DFT results

| Formula | Space group | Case | Theory | Remark | Result |
|---|---|---|---|---|---|
| 4H-SiC | P63mc | P on C's site next to Sc on Si's site, 4H polytype, charge 0, C3v symmetry | RPBE at r²SCAN's lattice | - | mean separation of the defect's phosphorus atom from 3 neighbouring silicon atoms 2.144 Å |
| isolated Al adatom at the B-type step (triangular microfacet) on Rh(111) | - | - | GGA-PBEsol | - | ΔE(terrace → step foot) -0.927 eV |
| Ru | P6₃/mmc | ordered alloy with sulfur at a site fraction x = 1/16 on the ruthenium sublattice, neutral Ru15S cell of symmetry Pm, in tension along [0001], other stresses relaxed | GGA-PBEsol | the cell distorts with no load, and only one orientation of that was followed | true stress σ at a tensile strain of 1% 4.55 GPa; true stress σ at a tensile strain of 2.5% 11.1 GPa; true stress σ at a tensile strain of 5% 20.8 GPa; true stress σ at a tensile strain of 7.5% 28.3 GPa; true stress σ at a tensile strain of 8.8% 30.5 GPa; true stress σ at a tensile strain of 9.4% 31.2 GPa |
| amorphous In-Ga-Zn-O (In:Ga:Zn = 2:1:2) | - | In atom (neighbours O at 2.16, 2.25, 2.31, 2.33 and 2.34 Å; H at 1.87 Å; nearest metal Zn at 2.88 Å; 1.87 Å from the defect) at an O vacancy holding one H (charge -1; as H on metal; the missing O was bonded to 1 In, 1 Ga and 1 Zn; nearest metals Ga at 1.8 Å, Zn at 1.9 Å, Zn at 2.5 Å, In at 2.7 Å and Ga at 3.6 Å) | HSE06 ΔSCF on r²SCAN geometries | not checked against measurements; a learned potential made the glass; it may ionize in a larger cell; metals trap two of the electrons, and in HSE06 such forms are almost never as stable as charge +1; without the cell's charged background, about 0.2 eV higher per unit of positive charge | In 3d core-level binding energy shift relative to the In average in the defect-free film -0.07 eV |
| monoclinic HfO₂(1̄11) bearing 2.3 terminal OH and 2.3 bridging OH per nm² (hydroxylated) | - | reaction O-H* + O-ZrCl3* → (O)2ZrCl2* + HCl (later ligand exchange; following O-H* + ZrCl4 → O-ZrCl3* + HCl; the grafted Zr is bonded to two O and one OH of the surface), periodic cell with a 1.31 nm² cross section | RPBE//r²SCAN+rVV10 | r2SCAN+rVV10 missed its lab check on barriers; a lower path may exist | barrier height ΔE‡ 1.41 eV; ΔE‡_rev (adsorbed products → TS) 0.17 eV; overall ΔE‡ including the desorption step (greatest rise from any state to any that follows it) 1.41 eV |
| H interstitial in amorphous In-W-O (In:W = 5:1) | - | sample #2 (165 atoms), Fermi level at the CBM, relative to ½H₂ | DD-PBE0 | a learned potential made the glass; not checked against measurements | defect formation energy at the lowest-energy site, q = +1 -0.72 eV; E_form at the most stable site (q = -1, hydride only for q = -1) 0.03 eV |
| clean c-TaN(100) with a distorted structure | - | surface Ta atom (bonded to 5 N, and to N of the adsorbate; 0.6 Å below the adsorbate-free surface's top heavy atom; one of 2 alike) beside intact adsorbed SiH2(NEt2)2, at a coverage of 0.65/nm² | RPBE ΔSCF on r²SCAN+rVV10 geometries | its lab check passed, but had no case like this; the thin slab distorts; the surface is metastable, as it has a lower form; the slab is probably too thin, so it may be 0.4 eV off | Ta 4f7/2 BE shift from the substrate signal -0.22 eV |
| (100)-cut slab of alpha-PbO₂-type GeO₂ (Pbcn) with 6 cationic layers and vacuum on both sides | - | top and bottom surfaces each with 3 H₂O added per 25 Å², Miller indices of the 4.3 × 5.3 × 4.8 Å cell | r²SCAN+rVV10 | not checked against measurements; some molecules are loosely bound and turn easily; sensitive to the arrangement of H; the k-mesh can miss a band edge | ionization energy (IE) on the side with the higher vacuum energy 7.46 eV; depth of the valence band maximum below the lower of the two surface vacuum levels 7.37 eV; EA (higher-vacuum-level surface) 4.07 eV; electron affinity of the surface with the lower vacuum level 3.99 eV; calculated band gap E_g (counting any surface states) 3.4 eV |